DFT results

cesium lead cadmium fluoride (Cs3PbCd2F9) in P-3m1
functional: HSE06
calculated energy gap: 4.85 eV

lanthanum palladium silicide (LaPd3Si) in Imma
functional: r²SCAN
calculated energy gap: 0.00 eV

Cs2CeAcS4 in P2/m
functional: HSE06
calculated energy gap: 3.06 eV

Sr2Au2BiSb in P-6m2
functional: HSE06
calculated energy gap: 0.00 eV

PdSnSe in P213
functional: HSE06
calculated energy gap: 0.00 eV

ScLaO2Te in Cmcm
functional: HSE06
calculated energy gap: 2.17 eV

radium strontium arsenide (RaSr2As2) in P-3m1
functional: HSE06
calculated energy gap: 1.97 eV

lanthanum iridium palladium antimonide (La2Ir3PdSb4) in P-4m2
functional: r²SCAN
calculated energy gap: 0.00 eV

CoCl2·4H2O in P2_1/c
functional: r2SCAN+U+rVV10
calculated energy gap: 3.79 eV

iron zirconium fluoride (Fe2ZrF8) in C2/m
functional: HSE06
calculated energy gap: 3.76 eV

bismuth copper oxide (BiCu7O12) in Im-3
functional: HSE06
calculated energy gap: 1.80 eV

RhPt2Zn6 intermetallic in C2/m
functional: r²SCAN
calculated energy gap: 0.00 eV

BaLi2PH in Cmcm
functional: HSE06
calculated energy gap: 1.93 eV

C15H17IO3 in P-1
functional: HSE06
calculated energy gap: 4.17 eV

potassium silver plutonium oxide (K4AgPu3O12) in Im-3m
functional: HSE06
calculated energy gap: 2.17 eV

Cu6NdO8Cl in Fm-3m
functional: HSE06
remark: 4f levels left out
calculated energy gap: 0.00 eV

barium silver selenide (BaAgSe2) in P4/mmm
functional: r2SCAN+rVV10
calculated energy gap: 0.00 eV

Be2SnGeAs4 in I-4
functional: GW (G₀W₀@r2SCAN)
calculated energy gap: 1.51 eV

SrCa4Zn intermetallic in P4/mmm
functional: r²SCAN
calculated energy gap: 0.00 eV

SnAs4S7 in P2_1/m
functional: HSE06
calculated energy gap: 0.49 eV

Cu3MnS4 in P-43m
functional: HSE06
calculated energy gap: 0.81 eV

Sc2Mg2Cu2AuZn in P-4m2
functional: r²SCAN
calculated energy gap: 0.00 eV

barium germanide (Ba2Ge) in Pnma
functional: HSE06
calculated energy gap: 0.31 eV

niobium telluride (Nb5Te) in Cmmm
functional: r²SCAN
calculated energy gap: 0.00 eV

TiFeAsO6 in P-31c
functional: r2SCAN+U
calculated energy gap: 2.21 eV

Ca2Si9B36C in Cm
functional: r²SCAN
calculated energy gap: 0.00 eV

K2Fe(SO4)2·2H2O in P-1
functional: r2SCAN+U
calculated energy gap: 3.65 eV

radium silver scandium oxide (Ra2AgScO4) in P4/mmm
functional: r²SCAN
calculated energy gap: 2.47 eV

Ni4La2GeAs3 in P-4m2
functional: r²SCAN
calculated energy gap: 0.00 eV

CoRh4Pt intermetallic in P4/mmm
functional: r²SCAN
calculated energy gap: 0.00 eV

HgCs2Cl2F2 in I4/mmm
functional: HSE06
calculated energy gap: 3.70 eV

Ru2Ga2Cu3CaO12 in Pn-3
functional: HSE06
calculated energy gap: 1.83 eV